Computed values

Cs3In2I5Br2 in I4/mmm, No. 139 / r2SCAN+rVV10 / Im ε_inter at ħω = 0.5 eV 5.6 / Im ε_inter at ħω = 0.75 eV 0.55 / Im ε_inter at ħω = 1 eV 0.00 / Im ε_inter at ħω = 1.25 eV 0.00 / Im ε_inter at ħω = 1.5 eV 0.00 / Im ε_inter at ħω = 2 eV 0.08
Mg6PtGa in I4/mmm, No. 139 / DFT (r2SCAN) / unscreened Drude plasma frequency ħω_p 6.44 eV / minimum unscreened ħω_p over polarizations 4.76 eV / ħω of the lowest plasmon 11.97 eV / plasmonic quality factor −ε1/ε2 at 633 nm 1.5 / absorptance averaged over the solar spectrum in the opaque limit 19 % / visible transmittance T_vis at a film thickness of 10 nm 21 %
RbGdSiS4 in Pnma, No. 62 / r2SCAN+rVV10 / mean atoms-in-molecules (AIM) basin volume for Rb 28.1 Å³ / mean atoms-in-molecules (AIM) basin volume for Gd 16.8 Å³ / mean atoms-in-molecules (AIM) basin volume for Si 5.3 Å³ / mean atoms-in-molecules (AIM) basin volume for S 31.5 Å³
cubic double perovskite Ba2LuBiO6 / DFT (r2SCAN) / V/N 16 Å^3/atom
NiSiAsP2 in Cm, No. 8 / DFT (r2SCAN) / Im ε_inter at ħω = 0.5 eV 8.3 / Im ε_inter at ħω = 0.75 eV 18 / Im ε_inter at ħω = 1 eV 17 / Im ε_inter at ħω = 1.25 eV 15 / Im ε_inter at ħω = 1.5 eV 9.8 / Im ε_inter at ħω = 2 eV 13
KAg2Br4 in C2/c, No. 15 / hybrid DFT (HSE06) / calculated minimum vertical gap between the valence and conduction bands 0.63 eV
Sr3Zr2O7 in I4/mmm, No. 139 / DFT (r2SCAN) / basal-plane hole effective mass 2.5 mₑ / c-axis hole mass mh,c 1.2 mₑ
LiCeSbO in P4/nmm, No. 129 / DFT (r2SCAN) / DOS at the Fermi level (SOC included) 0.59 per eV per atom
CaCoRhP2 in I-4m2 / DFT (r2SCAN) / nearest-neighbour bond length d(Co–P) 2.32 Å / nearest-neighbour bond length d(Rh–P) 2.32 Å / nearest-neighbour bond length d(Ca–P) 3.04 Å
Nb2V4C3P3 in C2/c, No. 15 / DFT (r2SCAN) / nearest-neighbour bond length d(V–C) 2.06 Å / nearest-neighbour bond length d(Nb–C) 2.15 Å / nearest-neighbour bond length d(V–P) 2.45 Å
MnBO3 in C2/c, No. 15 / r2SCAN+U / hydrostatic pressure coefficient of the energy gap -8.3 meV/GPa / calculated V(dE_g/dV) 1.22 eV / calculated rate of change of the minimum vertical gap with the natural logarithm of volume 1.78 eV / logarithmic volume derivative of the magnetic moment 0.23 / hydrostatic bulk modulus 147 GPa
Ca2LaCu2GaO7 in P1, No. 1 / r2SCAN+U / ΔHf -2.4 eV per atom